{"compound": "interface of InxGa1−xAs (x = 0.6875) with In0.6875Al0.3125As0.875Sb0.125 (substrate: In0.75Al0.25As(001))", "method": "HSE06 + SOC", "conduction band offset of In0.6875Al0.3125As0.875Sb0.125 with respect to In0.6875Ga0.3125As [eV]": 0.348, "valence band offset of In0.6875Ga0.3125As with respect to In0.6875Al0.3125As0.875Sb0.125 [eV]": 0.000939, "calculated bandgap of In0.6875Ga0.3125As [eV]": 0.405, "calculated bandgap of In0.6875Al0.3125As0.875Sb0.125 [eV]": 0.754}
{"compound": "Fm-3m RbCl(100) on I41/amd HfSiO4(110)", "method": "r²SCAN+rVV10", "work of separation W_sep [J/m^2]": 0.313, "shortest nearest-neighbor distance across the interface [Å]": 2.64, "interface dipole Δ [eV]": -1.72}
{"compound": "BaSnO3(110)/cubic CuI(110) heterojunction", "method": "r²SCAN+rVV10 with HSE06 band edges", "valence band offset of BaSnO3 with respect to CuI [eV]": -2.27, "conduction band offset of BaSnO3 with respect to CuI [eV]": -2.24}
{"compound": "SrGe/Ge(100)", "method": "r²SCAN with HSE06 band edges", "n-type Schottky barrier height [eV]": 0.496, "p-type Schottky barrier height [eV]": 0.156}
{"compound": "Cd3Zn13O2S14", "space_group": "P-4m2", "method": "DFT (r2SCAN)", "B0 [GPa]": 80}
{"compound": "KMgF3(110) deposited on RbNdO2(10-14)", "method": "r²SCAN+rVV10", "work of separation W_sep [J/m^2]": 0.434, "shortest nearest-neighbor distance across the interface [Å]": 2.52, "interface dipole Δ [eV]": 1.25}
{"compound": "interface of InxGa1−xAs (x = 0.75) with In0.1875Al0.8125As0.6875Sb0.3125 (substrate: InP(001))", "method": "HSE06 + SOC", "conduction band offset of In0.1875Al0.8125As0.6875Sb0.3125 with respect to In0.75Ga0.25As [eV]": 1.07, "valence band offset of In0.75Ga0.25As with respect to In0.1875Al0.8125As0.6875Sb0.3125 [eV]": 0.105, "calculated bandgap of In0.75Ga0.25As [eV]": 0.448, "calculated bandgap of In0.1875Al0.8125As0.6875Sb0.3125 [eV]": 1.62}
{"compound": "AgBr(100) deposited on V2Se9(110)", "method": "r²SCAN+rVV10", "work of separation W_sep [J/m^2]": 0.363, "shortest nearest-neighbor distance across the interface [Å]": 2.60, "interface dipole Δ [eV]": 0.513}
{"compound": "SrF2(111)/hexagonal CdS(10-10) heterojunction", "method": "r²SCAN+rVV10 with HSE06 band edges", "valence band offset of SrF2 with respect to CdS [eV]": -3.65, "conduction band offset of SrF2 with respect to CdS [eV]": 3.23}
{"compound": "two-layer ZrSiTe slab", "method": "r²SCAN+rVV10", "out-of-plane interlayer force constant per unit area [GPa/nm]": 38.8, "interlayer shear force constant per unit area [GPa/nm]": 38.1, "interlayer gap between outermost atomic planes [Å]": 2.96}
{"compound": "interface of In0.4375Ga0.5625As0.625P0.375 with In0.4375Al0.375Ga0.1875P (substrate: GaAs0.875P0.125(001))", "method": "HSE06 + SOC", "conduction band offset of In0.4375Al0.375Ga0.1875P with respect to In0.4375Ga0.5625As0.625P0.375 [eV]": 0.293, "valence band offset of In0.4375Ga0.5625As0.625P0.375 with respect to In0.4375Al0.375Ga0.1875P [eV]": 0.662, "calculated bandgap of In0.4375Ga0.5625As0.625P0.375 [eV]": 1.22, "calculated bandgap of In0.4375Al0.375Ga0.1875P [eV]": 2.17}
{"compound": "KCl(100) deposited on CuAlTe2(110)", "method": "r²SCAN+rVV10", "work of separation W_sep [J/m^2]": 0.261, "shortest nearest-neighbor distance across the interface [Å]": 2.27, "interface dipole Δ [eV]": -1.73}